Computed values

According to r2SCAN+rVV10 and HSE06, C2H10F10N2Np2 in C2/c has a strongest infrared line of 3261 cm-1, a strongest infrared line's intensity of 2124 km/mol, a total infrared intensity of 12656 km/mol and a highest polar longitudinal frequency of 3312 cm-1. At the r2SCAN+rVV10 and r2SCAN level, the cesium bismuth cadmium chloride Cs4Bi2CdCl12 in #166 shows a strongest infrared line of 223 cm-1, a strongest infrared line's intensity of 1489 km/mol, a total infrared intensity of 3206 km/mol and a highest polar longitudinal frequency of 293 cm-1. At the r2SCAN level, the strontium niobium oxide Sr6Nb2O11 in #1 shows a strongest infrared line of 582 cm-1, a strongest infrared line's intensity of 1352 km/mol, a total infrared intensity of 16649 km/mol and a highest polar longitudinal frequency of 784 cm-1. According to r2SCAN+rVV10 and PBEsol, CsGdZnTe3 in Cmcm has a strongest infrared line of 107 cm-1, a strongest infrared line's intensity of 233 km/mol, a total infrared intensity of 795 km/mol and a highest polar longitudinal frequency of 194 cm-1. At the r2SCAN level, CsN9Sr in #15 shows a strongest infrared line of 2169 cm-1, a strongest infrared line's intensity of 3172 km/mol, a total infrared intensity of 6105 km/mol and a highest polar longitudinal frequency of 2239 cm-1. At the r2SCAN level, AgAlGeO4 in #82 shows a strongest infrared line of 848 cm-1, a strongest infrared line's intensity of 1319 km/mol, a total infrared intensity of 3919 km/mol and a highest polar longitudinal frequency of 924 cm-1. According to r2SCAN and HSE06, the barium copper oxide Ba3Cu2O5 in #71 has a strongest infrared line of 274 cm-1, a strongest infrared line's intensity of 1173 km/mol, a total infrared intensity of 6359 km/mol and a highest polar longitudinal frequency of 569 cm-1. At the r2SCAN level, the lanthanum zirconium oxide La2ZrO5 in #62 shows a strongest infrared line of 295 cm-1, a strongest infrared line's intensity of 1489 km/mol, a total infrared intensity of 8736 km/mol and a highest polar longitudinal frequency of 666 cm-1. At the r2SCAN+U and HSE06 level, the zinc nickel fluoride ZnNiF4 in #65 shows a strongest infrared line of 335 cm-1, a strongest infrared line's intensity of 407 km/mol, a total infrared intensity of 1309 km/mol and a highest polar longitudinal frequency of 535 cm-1. At the r2SCAN level, Cu2MgSiS4 in I-42m shows a strongest infrared line of 488 cm-1, a strongest infrared line's intensity of 883 km/mol, a total infrared intensity of 2601 km/mol and a highest polar longitudinal frequency of 543 cm-1. At the r2SCAN and HSE06 level, AlB12C2 in #8 shows a strongest infrared line of 1111 cm-1, a strongest infrared line's intensity of 714 km/mol, a total infrared intensity of 4610 km/mol and a highest polar longitudinal frequency of 1185 cm-1. According to r2SCAN+U+rVV10 and HSE06, ZnMn3O10 in P1 has a strongest infrared line of 466 cm-1, a strongest infrared line's intensity of 2628 km/mol, a total infrared intensity of 9963 km/mol and a highest polar longitudinal frequency of 1602 cm-1. At the r2SCAN+U and HSE06 level, NaO5PV in #14 shows a strongest infrared line of 744 cm-1, a strongest infrared line's intensity of 1986 km/mol, a total infrared intensity of 8672 km/mol and a highest polar longitudinal frequency of 1151 cm-1. According to r2SCAN, LaN4PZn2 in #121 has a strongest infrared line of 860 cm-1, a strongest infrared line's intensity of 3166 km/mol, a total infrared intensity of 9736 km/mol and a highest polar longitudinal frequency of 954 cm-1. At the r2SCAN+rVV10 and r2SCAN level, the barium palladium selenide Ba6PdSe5 in #12 shows a strongest infrared line of 112 cm-1, a strongest infrared line's intensity of 428 km/mol, a total infrared intensity of 2173 km/mol and a highest polar longitudinal frequency of 168 cm-1. At the r2SCAN level, Bi3NF6 in Pbcm shows a strongest infrared line of 454 cm-1, a strongest infrared line's intensity of 917 km/mol, a total infrared intensity of 5150 km/mol and a highest polar longitudinal frequency of 608 cm-1.